Simulation summary

crystal; symmetry; system; theory; remark; result; expt.
tetragonal Fe1 Pt1 Ta4; P4/mcc; Vac(Fe)[0], 24-atom host supercell; r2SCAN+rVV10; -; density of states within about 0.4 eV of the Fermi energy 0.923 states/eV per atom; -
Ba2 Cu2 O3; -; (100)-oriented slab, roughly 13 angstroms thick, using the ordered phase's crystallographic axes, outermost barium atoms replaced by strontium; HISS; -; theoretical bandgap energy 3.72 eV; -
tetragonal Ge3 Si5; I-42m; Vac(Si)[0] (next to 4 Si), 64-atom host supercell; DFT (r2SCAN); -; "avg. 1NN radial relaxation around the defect (+ outward, − inward) -0.220 Å; largest displacement magnitude among host-lattice atoms 0.226 Å"; -
monoclinic Ca1 F5 Mn1; C2/c; Mg(Mn), on 1 of 4 sublattice sites; DFT (r2SCAN); "not the ground state; doubtful"; theoretical largest energy gap near the Fermi level 1.110 eV; -
orthorhombic stannous sulfide(001); P212121; slab thickness = 19.4 Å; DFT (PBEsol); -; conduction band minimum below the vacuum level 3.84 eV; SnS (Pnma): electron affinity 3.65 eV (single crystal, 300 K, XPS and IPES)
orthorhombic moly disilicide; Pnma; As(Si) (10-fold site), on 1 of 16 sublattice sites; DFT-LDA; -; substitution energy 0.63 eV; -
tetragonal P3 Y2 Zr1; I4/mmm; -; DFT (r2SCAN); doubtful: the average over energy may be far from the value at the Fermi level itself, and can even change the other way; density of states within about 0.4 eV of the Fermi energy 0.273 states/eV per atom; -
SrCaAg6; Pmm2; -; DFT (r2SCAN); -; average volume per atom 22.9 Å³/atom; -
tetragonal Pt9 Sn1 Zn2; P4/mmm; Al(Pt) (site 2 of 4), on 1 of 18 sublattice sites; DFT (PBEsol); -; density of states within about 0.4 eV of the Fermi energy 0.556 states/eV per atom; -
hexagonal Ba1 Mg12 Sr1 Zn8; P-6m2; -; PET-OMAD-S (machine-learned potential); -; formation enthalpy -0.12 eV/atom; -
orthorhombic chromium diarsenide(110); Cmc21; slab thickness = 8.8 Å; DFT (r2SCAN); -; specific surface energy 0.56 J/m^2; -
monoclinic Al1 In2 N6 Sc3; P2/m; Si(In), on 1 of 4 sublattice sites; DFT (PBEsol); -; substitution energy -1.05 eV; -
Ag8 Cu1; -; (001)-oriented slab, slab thickness ca. 11 Å, Miller indices {311} in the underlying cubic lattice, Zn substitution at the outermost Ag positions; DFT (PBEsol); -; electron work function 4.33 eV; -
NbAu; Cmme; W substituting for Nb, 1 in 16; DFT (r2SCAN); -; "lattice parameter a 3.637 Å; lattice constant b 4.336 Å; c-axis lattice parameter 8.921 Å; mean distance between the dopant and its 12 nearest neighbours 2.914 Å; per-atom volume change ΔV/V_0 -0.427 %"; -
rhombohedral Bi1 F6 Rh1; R-3; Si(Bi), on 1 of 4 sublattice sites; r2SCAN+D3(BJ); -; "M_tot per cell 1 μB; maximum local spin moment 0.265 μB"; -
rhombohedral magnesium fluorotitanate; R-3; Au(Mg), on 1 of 4 sublattice sites; hybrid DFT (HSE06); -; "theoretical ε(lowest unoccupied) − ε(highest occupied) 1.707 eV; M_tot per cell 1 μB; maximum local spin moment 0.760 μB"; -